When trigonal GeSi₂ (space group P3m1) is calculated with GFN1-xTB (tight binding) (remark: without LO-TO splitting), the top optical phonon is 441 cm⁻¹. We ran PET-OMAD-S+D3(BJ) (machine-learned potential) on tetragonal SnSi₇C₈ (space group P4̄m2) and found that its energy of formation is -0.14 eV per atom.